First-principles data

formula	space group	functional	result
W2FePt	I4/mmm	r2SCAN meta-GGA	atomic volume 15 Å³ per atom
CsNa2GaF6	R3	r2SCAN meta-GGA	EFG Vzz (Cs) 12.7 ×10²¹ V/m²; EFG asymmetry parameter η at the Cs site 0.00; abs(CQ) for Cs 1.05 MHz; highest NQR transition frequency for Cs 0.225 MHz; EFG Vzz (Ga) -0.177 ×10²¹ V/m²; EFG asymmetry parameter η at the Ga site 0.00
PdAuBi6	R-3	r²SCAN+rVV10	unscreened intraband plasma energy 5.39 eV; lowest of the three principal unscreened plasma energies 5.28 eV; lowest plasmon energy 13.98 eV; −ε′/ε″ (633 nm) 0.79; solar absorptance αs (opaque) 22 %; daylight transmission at 10 nm thickness 16 %
LiMgIrH6	P-43m	r2SCAN meta-GGA	ΔHf -0.5 eV/atom